Computed values

## intrinsic (111) fault in a sphalerite-structure GaAs₀.₇₅Sb₀.₂₅ random alloy, without solute segregation
PBEsol on r2SCAN geometries results
remark: the same calculation in r2SCAN missed its lab check
γSF: 45.0 mJ/m²

## BAs [F-43m], intrinsic stacking fault on (111), under 2% tensile biaxial strain in the plane
r²SCAN results
remark: not checked against measurements
fault energy per unit area: 102 mJ/m²

## hexagonal silicon carbide [P6₃mc, #186], (0001) stacking fault (2,3), 6H stacking, Zhdanov indices ordered towards the Si-face side
HSE06 on r2SCAN geometries results
remark: not checked against measurements
fault energy per unit area: -0.3 mJ/m²

## AlAs [F-43m], shifted antiphase boundary on (110), after sliding sideways from the ideal structure
HSE06 on r2SCAN geometries results
remark: not checked against measurements
fault energy per unit area: 618 mJ/m²

## cubic aluminum phosphide [F4̄3m, #216], (110) antiphase domain boundary with a lateral shift, laterally displaced from the ideal structure
PBEsol on r2SCAN geometries results
remark: not checked against measurements
fault energy per unit area: 646 mJ/m²

## ZnTe [F-43m], coherent twin boundary on (111), a rotation twin, under 3% compressive strain along the plane's normal, counting the work against that constant stress
HSE06 on r2SCAN geometries results
remark: not checked against measurements
fault energy per unit area: 12.9 mJ/m²

## cubic germanium [Fd3̄m, #227], intrinsic-type stacking fault on the (111) plane
r²SCAN results
fault energy per unit area: 77.8 mJ/m²
unrelaxed fault energy: 80.8 mJ/m²

## cubic silver [Fm3̄m, #225], three-layer twin on (111), both interfaces combined
PBEsol on r2SCAN geometries results
remark: not checked against measurements
fault energy per unit area: 25.8 mJ/m²

## hexagonal beryllium oxide [P6₃mc, #186], I1 stacking fault on (0001)
r²SCAN results
remark: not checked against measurements
fault energy per unit area: 36.5 mJ/m²
unrelaxed fault energy: 37.3 mJ/m²

## cubic cadmium telluride [F4̄3m, #216], anti-phase boundary on the (110) plane, laterally displaced from the ideal structure
PBEsol on r2SCAN geometries results
remark: not checked against measurements
fault energy per unit area: 891 mJ/m²

## BeTe [F-43m], coherent twin boundary on (111), a rotation twin
r²SCAN results
remark: not checked against measurements
fault energy per unit area: 11.7 mJ/m²
unrelaxed fault energy: 12.6 mJ/m²

## (0001) intrinsic I2 fault in a disordered hcp Ru₀.₅Re₀.₅ solid solution, without solute segregation
RPBE on r2SCAN geometries results
remark: the same calculation in r2SCAN missed its lab check
γSF: 487 mJ/m²